Computed values

Within rev-vdW-DF2, the reaction Ti(CH3C(CH2)CH3)CpCl2* → TiCpCl2* + CH3C(CH2)CH3* on Al-terminated Al3Ti(110) (remark: the barrier may be far too high, as the path may not begin at the reactant's lowest pose) is found to have a titanium-carbon distance in the activated complex (bond being broken) of 2.85 Å, a magnitude of the imaginary vibrational wavenumber at the saddle point, slab kept rigid of 51 cm^-1, a q_Bader(ads) at the TS of -0.64 e and a change in forward activation energy on including zero-point energy of 0.08 eV.